Calculated properties

crystal	symmetry	functional	formation energy per atom [eV/atom]
Pr3InC	Pm-3m	SevenNet-l3i5 (machine-learned potential)	-0.33